DFT results

## gas-phase ion-pair formation e⁻ + GaCl2(StBu) → GaCl(StBu)⁺ + Cl⁻ + e⁻
B2GP-PLYP-D3(BJ)//ωB97X-D3(BJ) results
remark: not checked against measurements
thermochemical threshold at 0 K: 7.66 eV

## SiMe3(OH) adsorbed on bare Co(0001), coverage 1.19 per nm², intact
vdW-DF2 results
shortest interfacial O-Co bond, adsorbate O to substrate Co: 2.29 angstrom

## gaseous hexachlorodisilane (Si2Cl6), Cl atom (bonded to Si; one of 6 alike), isolated molecule
PBEsol ΔSCF on r2SCAN+rVV10 geometries results
Cl 2p3/2 binding energy (referenced to the vacuum level, calibrated to one measured line): 206.42 eV
Cl 2p3/2 XPS chemical shift referenced to the Cl atom bonded to H in the free HCl molecule: -0.97 eV

## gaseous ZrO(OH), name: hydroxooxozirconium
binary-encounter-Bethe (BEB) theory on Hartree-Fock orbitals with an ωB97M-V threshold results
remark: not checked against measurements; Hartree-Fock's electronic state may differ from DFT's
total electron ionization cross section at 50 eV: 7.42 Å²
total electron ionization cross section at 70 eV: 7.84 Å²
total electron ionization cross section at 100 eV: 7.74 Å²
total electron ionization cross section at 200 eV: 6.35 Å²
total electron ionization cross section at 500 eV: 3.87 Å²
total electron ionization cross section at 1000 eV: 2.38 Å²

## one layer of pseudomorphic Ag on Ru(0001)
r2SCAN+rVV10 results
remark: the added element's arrangement is assumed
surface d-band centre of Ag, referenced to the Fermi energy: -4.62 eV

## otherwise H-covered Ge(110), reaction SiH3* + H* → SiH2* + H2(g) (elimination from an adsorbed fragment; the group's H leaves with the other site's H) at two bonded surface atoms (Ge-SiH3 and Ge-H), 1.36 nm² cell
r2SCAN+rVV10 results
change in activation barrier due to zero-point energy: -0.09 eV

## α-quartz silica, silicon-site gallium (GaSi), charge 0, spin 1/2, about C1 symmetry, nucleus: Si with 4 O at 1.59 to 1.69 Å, 1.69 Å from the atom with the most spin
DD-PBE0 on HSE06 geometries results
remark: HSE06, which gave the structure, may spread the hole too far
integrated spin magnetization in the atom's Voronoi volume: -0.008 electrons

## bare Ir(111) surface, C atom (in C5H5Ru; bonded to H, 2 C and Ru; one of 5 alike) of the adsorbed product of the step RuCp2 → Ru(C5H5)* + C5H5*, coverage 0.98 per nm²
r2SCAN on r2SCAN+rVV10 geometries results
remark: the product may have lower forms
Bader charge on C in the ground state: -0.19 e
Q_Bader of C (final state, incl. core-hole charge): -1.24 e
Bader electrons gained by the adsorbate upon core-hole creation (overestimates the charge transfer): 0.88
max–min spread in initial-state C 1s chemical shifts among like atoms: 0.06 eV

## amorphous HfO2 surface with an OH density of 6.7 nm⁻², HfCl4 adsorbed on a full inhibitor layer of pyrrole (bound by pyrrole + OH* → C4H4N* + H2O; 3.3 per nm²), 1.19 nm² cell, gas at 10 Pa
transition-state theory on ωB97M-V//r2SCAN+rVV10 results
remark: not checked against measurements; one patch of a glass that a learned potential made; with estimated vibrations
lg θeq for molecular adsorption at 250 °C, with no reactions considered: -4.3

## amorphous Si3N4 with 4.3 NH2 and 4.3 NH per nm², surface Si atom (bonded to 3 N, and to O of the adsorbate; 2.4 Å below the adsorbate-free surface's top heavy atom) beside reacted CO2 (turned into CH2NO2 (with NH2 from the slab, on Si)), coverage 0.86 per nm²
PBEsol ΔSCF on r2SCAN+rVV10 geometries results
remark: its lab check passed, but had no case like this; one small patch, and a learned potential made the glass; the surface is metastable, as it has a lower form; other products may be lower
Si 2p3/2 core-electron binding energy (CEBE) from the adsorbate-free substrate's vacuum level on a scale anchored to one measured line: 105.43 eV
XPS chemical shift of Si 2p3/2 from the substrate component: 0.32 eV

## Si3H8* + Cl* → SiH3SiH2SiH2* + HCl* on NiSi(111) (Ni/Si termination)
harmonic transition-state theory on RPBE//rev-vdW-DF2 results
log10 of the forward rate constant in s⁻¹ at 200 °C, per site at unit coverages: -2.0
log10 of the forward rate constant in s⁻¹ at 300 °C, per site at unit coverages: 0.4
log10 of the forward rate constant in s⁻¹ at 400 °C, per site at unit coverages: 2.1
log₁₀(k_−1/s⁻¹), reverse step, per site with θ = 1 for each reacting adsorbate, T = 300 °C: 6.5

## amorphous phase of In-Ga-Zn-O with 5:1:3 cation stoichiometry, In atom (bonded to 5 O; 3.98 Å from the defect) at interstitial H (charge +1; as a hydroxyl; nearest metals Zn at 2.4 Å, In at 2.7 Å, Ga at 2.8 Å, In at 2.8 Å and Zn at 3.0 Å)
r2SCAN meta-GGA results
remark: not checked against measurements; a learned potential made the glass; without the cell's charged background, about 0.2 eV higher per unit of positive charge; with the core hole its sign may differ
initial-state In 1s core-level binding energy shift relative to the In average in the defect-free film: 0.86 eV
initial-state chemical shift of the In 1s XPS binding energy from the same atom's defect-free value: -0.08 eV